LDA gives CaPt2Sn [P4/mmm] a density of states within about 0.2 eV of the Fermi level of 0.458 states/eV per atom and a mean Fermi velocity of 6.754 10⁵ m/s. r2SCAN predicts that V3Ni [Pm-3n] has a lattice constant a of 4.641 Å, a density of 7.027 g/cm³ and a mean distance to the nearest neighbour of 2.389 Å. As measured, V3Ni (Pm-3n) has a = 4.71 Å (A15). MACE-MPA-0+D3(BJ) (machine-learned potential) predicts that InGa7Se6S2 [P3m1] (+1% uniaxial strain along [11-20]) (remark: without LO-TO splitting) has a highest zone-center phonon frequency of 306 cm-1. PBEsol predicts that NaPbCl3 [Pm] has a mean electron effective mass of 0.70 m_e.